First-principles data

the aqueous cleavage of the Si-Br bond of Si(SiH3)3-Br (a cluster model of silicon after a halogen's etch) by HF2⁻, 4 further explicit waters, etchant at 1 mol/L, associative path; PBE0-D3(BJ)/SMD//B3LYP-D4 (remark: this method missed its lab check; the change with temperature is unreliable; rough, as its top isn't a saddle); log₁₀(k$_{TST}$/s⁻¹) per bond (80 °C, [etchant] = 1 M) 7.7
aqueous-phase scission of the indium–phosphorus bond in In(OH)$_{2}$(H$_{2}$O)-PH$_{2}$ (a molecular model for InP) by HF, with 1 additional explicit H₂O, etchant 1 mol/L, path beginning with the incoming ligand binding to the metal; ωB97M-V/C-PCM//B3LYP-D4 (remark: this method missed its lab check; the change with temperature is unreliable; the metal has fewer neighbors than in many solids, so may react far more easily than its film; the metal may hold too few waters; ωB97M-V's barriers on metals are below measured ones); log₁₀(k$_{TST}$/s⁻¹) per bond (80 °C, [etchant] = 1 M) -2.0
the aqueous cleavage of the Si-O bond of Si(OH)3-OPO(OH)2 (a cluster model of phosphosilicate glass) by two HF, 3 further explicit waters, etchant at 1 mol/L, its parts already together, associative path; LC-ωPBE-D3(BJ)/SMD//B3LYP-D4 (remark: this method missed its lab check; the change with temperature is unreliable); log10 of the per-bond transition state theory rate in s⁻¹ at 80 °C with 1 M preformed etchant complex 7.0
aqueous cleavage of the Si-N bond of SiCl(OH)2-NHSiH3 (a cluster model of nitride with leftover Cl) by two HF, extra explicit H2O: 3, etchant: 1 mol/L, preassociated, mechanism: associative; DLPNO-CCSD(T)/CBS//B3LYP-D4 plus ωB97M-V/SMD solvation (remark: this method missed its lab check; the change with temperature is unreliable; ωB97M-V's Si-N barriers are far below those from measured etch rates); log10 of the per-bond transition state theory rate in s⁻¹ at 80 °C with 1 M preformed etchant complex 2.5
the aqueous cleavage of the Si-N bond of Si(CH3)2(NH2)-NHSiH3 (a cluster model of SiCN) by H2PO4⁻, 3 further explicit waters, etchant at 1 mol/L, associative path; r²SCAN-D4/SMD//B3LYP-D4 (remark: this method missed its lab check; the change with temperature is unreliable; ωB97M-V's Si-N barriers are far below those from measured etch rates); log₁₀(k$_{TST}$/s⁻¹) per bond (80 °C, [etchant] = 1 M) 5.5; log₁₀(k$_{TST}$/s⁻¹) per bond (160 °C, [etchant] = 1 M) 5.1
Sc-N bond breaking by HF$_{2}$⁻(aq) in ScN modeled as a Sc(OH)$_{2}$(H$_{2}$O)-NHSc(OH)$_{2}$(H$_{2}$O) cluster, with 3 extra explicit water molecules and 1 M etchant, route where the new group first attaches to the metal; r²SCAN-D4/SMD//B3LYP-D4 (remark: this method missed its lab check; the change with temperature is unreliable; the metal has fewer neighbors than in many solids, so may react far more easily than its film; the metal may hold too few waters; ωB97M-V's barriers on metals are below measured ones; forms with a further bridge, which can be much lower, were left out); log₁₀(k$_{TST}$/s⁻¹) per bond (80 °C, [etchant] = 1 M) 7.8
ethylenediamine-promoted aqueous Si-C bond breaking by H2O in the Si(OSiH$_{3}$)(OH)$_{2}$-CH$_{3}$ cluster model of low-k carbon-doped oxide, 3 extra explicit H2O, [etchant] = 1 M, associative pathway; PBE0-D3(BJ)/SMD//B3LYP-D4 (remark: this method missed its lab check; the change with temperature is unreliable); log₁₀(k$_{TST}$/s⁻¹) per bond (80 °C, [etchant] = 1 M) -10.2
Ga–P bond oxidation in GaCl$_{2}$(H$_{2}$O)-PH$_{2}$ (GaP cluster model) by aqueous H$_{2}$O$_{2}$, explicit solvation by 3 extra waters, 1 molar etchant, oxidation in more than one elementary step; PBE0-D3(BJ)/SMD//B3LYP-D4 (remark: this method missed its lab check; B3LYP-D4 and ωB97M-V disagree, so the saddle may be misplaced; the metal has fewer neighbors than in many solids, so may react far more easily than its film; the metal may hold too few waters; ωB97M-V's barriers on metals are below measured ones); log₁₀(k$_{TST}$/s⁻¹) per bond (25 °C, [etchant] = 1 M) -1.5
Ga–O bond scission in Ga(OH)$_{2}$(H$_{2}$O)–OZn(OH)(H$_{2}$O)$_{2}$ (cluster model of In-, Ga-, Zn- or Sn-based oxides like IGZO or ITO) by H$_{3}$PO$_{4}$ in water, with 3 extra water molecules treated explicitly, 1 mol L⁻¹ etchant, direct pathway involving no adduct; PBE0-D3(BJ)/SMD//B3LYP-D4 (remark: this method missed its lab check; the change with temperature is unreliable; another path, with a much lower barrier, may be taken instead; the metal has fewer neighbors than in many solids, so may react far more easily than its film; the metal may hold too few waters; ωB97M-V's barriers on metals are below measured ones; forms with a further bridge, which can be much lower, were left out); log₁₀(k$_{TST}$/s⁻¹) per bond (80 °C, [etchant] = 1 M) 6.3; log₁₀(k$_{TST}$/s⁻¹) per bond (160 °C, [etchant] = 1 M) 7.5
Ge(GeH$_{3}$)(SiH$_{3}$)$_{2}$-H + HF (Ge-H cleavage in water, SiGe cluster model), with 3 extra water molecules treated explicitly, 1 mol L⁻¹ etchant, direct pathway involving no adduct; ωB97M-V/C-PCM//B3LYP-D4 (remark: this method missed its lab check; the change with temperature is unreliable; ωB97M-V's barriers for Ge and SiGe are far above those from measured etch rates); log₁₀(k$_{TST}$/s⁻¹) per bond (80 °C, [etchant] = 1 M) -13.8
aqueous oxidation of the Si-H bond of Si(SiH$_{3}$)$_{2}$(OH)-H (a cluster model of silicon) by H$_{2}$O$_{2}$ with HF, 3 additional explicit water molecules, 1 M preassociated etchant, stepwise oxidation; ωB97M-V/C-PCM//B3LYP-D4 (remark: this method missed its lab check; the change with temperature is unreliable); log10 of the per-bond transition state theory rate in s⁻¹ at 80 °C with 1 M preformed etchant complex -6.6